First-principles data

Ir5La (space group P6/mmm, #191) / PBEsol / formation energy -0.22 eV/atom
Ba3Pd6In5 (space group Immm) / r2SCAN / formation energy -0.65 eV/atom
Zr2B (space group P-6m2) / r2SCAN / formation energy -0.51 eV/atom
BaCu8Mg2V6O26 (space group Pm) / r2SCAN+U / formation energy -1.94 eV/atom
BaGaLaO4 (space group P212121, #19) / r2SCAN / formation energy -2.99 eV/atom
NiW (space group P21/m, #11) / r2SCAN / formation energy 0.06 eV/atom
Y5S4 (space group I4/m) / PBEsol / formation energy -1.91 eV/atom
Hf2Al3C4 (space group P63/mmc) / PBEsol / formation energy -0.52 eV/atom
CNNbSc (space group R3m, #160) / r2SCAN / formation energy -1.27 eV/atom
Ag3NaO32Ta12 (space group P222, #16) / HSE06 / formation energy -2.65 eV/atom
BaO6PtTe (space group P312, #149) / r2SCANh / formation energy -1.55 eV/atom
DyP2Pd2 (space group I4/mmm, #139) / r2SCAN / formation energy -1.03 eV/atom
LiRhSn4 (space group I4/mcm, #140) / r2SCAN / formation energy -0.32 eV/atom
Mo2Si3Ti3 (space group Amm2, #38) / r2SCAN+rVV10 / formation energy -0.64 eV/atom
Ca3MoO6 (space group P21/c, #14) / r2SCAN+rVV10 / formation energy -2.99 eV/atom
Ir2La3Ni (space group Cmcm, #63) / r2SCAN / formation energy -0.63 eV/atom
CaO4Sc2 (space group Pnma, #62) / r2SCAN+rVV10 / formation energy -3.76 eV/atom
Sn2Te3 (space group R-3m, #166) / r2SCAN / formation energy -0.22 eV/atom
AuCuGaInSe4 (space group I-4, #82) / HSE06+D3 / formation energy -0.46 eV/atom
O6Rh2W (space group P42/mnm, #136) / PBEsol / formation energy -1.40 eV/atom
BaTa2O6 (space group P-31m) / r2SCAN0 / formation energy -3.31 eV/atom
HfTe4 (space group P4/mcc, #124) / HSE06 / formation energy -0.61 eV/atom
Ca8Fe8La8Mn7O48Sc (space group P1, #1) / r2SCAN+U / formation energy -2.75 eV/atom
Hf2CuGa3 (space group R-3m) / r2SCAN / formation energy -0.45 eV/atom
N3Na4Ta (space group Ibca, #73) / r2SCAN / formation energy -0.63 eV/atom
Ca2Ge3Pd4 (space group Cmcm, #63) / r2SCAN / formation energy -0.63 eV/atom
BiLaSn (space group Cmcm, #63) / r2SCAN+rVV10 / formation energy -0.86 eV/atom
B2Hf2Re (space group P4/mbm, #127) / r2SCAN / formation energy -0.82 eV/atom
Al2Cu5Pt (space group P-4m2, #115) / r2SCAN / formation energy -0.34 eV/atom
Hf6Pd7Ga16 (space group Fm-3m) / r2SCAN / formation energy -0.55 eV/atom
Ca23Ge4O32Te (space group Amm2, #38) / r2SCAN / formation energy -2.83 eV/atom
PbZrO4 (space group I41/a) / r2SCAN / formation energy -2.31 eV/atom